Computed values

[HSE06 on r²SCAN geometries] amorphous Ga-Zn oxide (Ga:Zn = 1:1), Ga atom (bonded to 4 O at 1.82 to 1.88 Å) (the highest in coupling of 3 such), defect-free, quenched sample 5 (remark: such values missed their lab check; a learned potential made the glass): quadrupole coupling C_Q of ⁷¹Ga = 9.7 MHz